Simulation summary

At the r²SCAN level, Mn substituting for Al at the coincidence interface of Al3Sc(111) with Ti(0001) (substituting for Al 3.6 Å from the interface plane, one solute atom per 0.87 nm², matched at 1:4 surface cells, rotated by 0°, Ti strained by -1.6% and -1.6%) (remark: not checked against measurements; an idealized interface, with no sites tried inside the Ti) shows a solute segregation energy, referenced to a substitutional site in bulk Al₃Sc (negative values favour segregation) of 0.08 eV.